First-principles data

Task: estimate the DFT-HSE06 result for a niobium-on-tantalum substitution in monoclinic lanthanum tantalate (on 1 of 4 sublattice sites) (remark: doubtful: it includes the strain energy of another functional's geometry).
Answer: substitution energy E_sub 0.61 eV

Task: estimate the DFT-HSE06 result for an yttrium-on-lutetium substitution in M-type lutetium tantalate (C2/c) (on 1 of 4 sublattice sites).
Answer: cell length a 6.926 angstrom, b lattice parameter 10.88 angstrom, unit cell dimension c 5.029 angstrom, average nearest-neighbor distance at the 8-coordinate dopant site 2.351 angstrom and relative change in volume per atom 0.683 %

Q: What does DFT-PBEsol give for In4Ag3LiBa2 (P-4m2)?
A: The reflectance at 589 nm is 66.46 %, the refractive index at a wavelength of 589 nm is 1.562, the extinction coefficient κ (λ = 589 nm) is 3.473, the refractive index at a wavelength of 193 nm is 0.766 and the extinction coefficient κ (λ = 193 nm) is 1.618.

Q: What does DFT-HSE06 give for the (010) surface plane of InScLa2O6 (P21/c) (film 8.5 angstroms in thickness)?
A: The calculated lowest direct band-gap energy E_dir is 4.065 eV.

Task: estimate the r²SCAN-L result for HgCdTe2 (I-42d).
Answer: calculated maximum gap around the Fermi energy 0.215 eV and calculated highest occupied to lowest unoccupied eigenvalue gap 0.215 eV

Q: What does r²SCAN+rVV10 give for In4Ni (R-3m)?
A: The density of states within about 0.4 eV of the Fermi energy is 0.450 states/eV per atom.

Q: What does DFT-PBEsol give for a tantalum-on-titanium substitution (15-fold site) in Co7Nb4Ti2 (R3m) (on 1 of 8 sublattice sites)?
A: The substitution energy E_sub is 0.11 eV.

Q: What does HISS give for Ga3NiPt4Y2 (C222)?
A: The density of states within about 0.4 eV of the Fermi energy is 0.360 states/eV per atom.